DFT results

PBEsol predicts that a two-dimensional (2D) nanosheet of TiSnS₂Se₂ (C2/m) (thickness of 2 layers) has a work function of 5.90 eV.
r2SCAN gives the (10-10) facet of MoAl₅ (P6₃22) (d_slab = 4.2 Å) a work function of 4.48 eV.
LDA predicts that a two-dimensional (2D) nanosheet of ordered FeS₀.₅Se₀.₅ (P4mm) (thickness of 5 layers) (remark: doubtful) has a work function of 5.05 eV.
r2SCAN gives the (001) facet of YB₁₂ (Fm-3m) (d_slab = 3.7 Å) a work function of 5.98 eV. Experimentally, YB12 (Fm-3m) has a work function of 4.6 eV.
PBE+D3 predicts that the (10-10) facet of hcp Cd (d_slab = 10.2 Å) has a work function of 3.88 eV. Experimentally, Cd (P63/mmc) has a work function of 4 eV (photoelectric).
WC predicts that a (0001) film of Ti (about 12 Å thick) has a work function of 4.54 eV.
PBEsol predicts that the (11-20) surface of CoAg (P-6m2) (6.7 Å film) has a work function of 4.40 eV.
r2SCAN predicts that the (11-20) surface of Ti3NbCN3 (R3m) (4.5 Å film) has a work function of 3.41 eV.
WC gives the (11-20) facet of IrCu (P-6m2) (d_slab = 8.0 Å) a work function of 4.66 eV.
rev-vdW-DF2 predicts that a (001)-oriented film of Ta₂NbGe₆ (~14 Å slab cut parallel to {0001} of the hexagonal parent structure, with W occupying the outermost Ta sites) has a work function of 4.82 eV.
PBE predicts that sulfur replacing tellurium (STe) (next to 2 Hf and 1 Te) in a sheet of HfTe₅ (3.33% S doping) has a work function of 4.54 eV.
r2SCAN gives a sheet of NbSe2 (P63/mmc) (4 layers) (remark: doubtful) a work function of 5.72 eV.
PBE gives the (001) surface of orthorhombic PtSi (Pnma) (5.9 Å film) a work function of 4.67 eV. Experimentally, PtSi (Pnma) has a work function of 5.4 eV (approximate mid-value of reported values).
r2SCAN predicts that the (110) facet of half-Heusler YAuPb (d_slab = 7.1 Å) has a work function of 4.10 eV.
PBEsol predicts that the (100) surface of LaPd2Al2 (P4/nmm) (4.4 Å film) has a work function of 3.84 eV.
r2SCAN predicts that the (100) surface of Hf3ZrN4 (Imm2) (7.9 Å film) has a work function of 4.09 eV.
PBEsol predicts that the (110) facet of NiCu (Pm-3m) (d_slab = 11.8 Å) has a work function of 5.04 eV.
PBEsol gives the (001) facet of GeO₂ (I4₁/amd) (d_slab = 6.8 Å) a work function of 6.66 eV. Experimentally, GeO2 (rutile, P42/mnm) has a work function of 5.5 eV.
PBE predicts that the (010) facet of ordered Ta₀.₅Nb₀.₅As₀.₅P₀.₅ (Imm2) (d_slab = 8.5 Å) has a work function of 4.69 eV.
r2SCAN predicts that the (110) facet of RuIrCo₃ (I4mm) (d_slab = 3.7 Å) has a work function of 4.86 eV.
LDA predicts that a two-dimensional (2D) nanosheet of NiPS₄ (C2/m) (thickness of 2 layers) (remark: doubtful) has a work function of 5.31 eV.
PBE gives the (010) facet of TiMo₃CN (Imm2) (d_slab = 4.2 Å) a work function of 3.67 eV.
PBEsol predicts that the (010) facet of ordered Hf₀.₅Ti₀.₅N (Pmmn) (d_slab = 6.6 Å) has a work function of 2.48 eV.
PBEsol gives the (001) facet of B20 MnSi (d_slab = 4.5 Å) a work function of 4.31 eV.
PBE predicts that the (001) facet of rock salt YBi (Fm-3m) (d_slab = 15.8 Å) has a work function of 3.97 eV.
PBE predicts that the (110) facet of TiNbCN (P4/mmm) (d_slab = 8.7 Å) has a work function of 3.29 eV.
PBE predicts that the (001) facet of W₂MoSi₆ (C222) (d_slab = 13.3 Å) has a work function of 4.26 eV.
PBEsol predicts that the (010) facet of Ca₂GaSn (Amm2) (d_slab = 9.1 Å) has a work function of 3.03 eV.
PBE+D3(BJ) gives a two-dimensional (2D) nanosheet of SnCuO₂ (P4mm) (1L nanosheet) a work function of 5.09 eV.
PW91 predicts that the (11-20) surface of Zr2NC (R-3m) (4.9 Å film) has a work function of 2.92 eV.
PBEsol gives a two-dimensional (2D) nanosheet of Sn₃H (H → Br in the outermost H layer) a work function of 5.71 eV.
LDA predicts that the (001) facet of TiMo₂ (Fmmm) (d_slab = 6.6 Å) has a work function of 4.81 eV.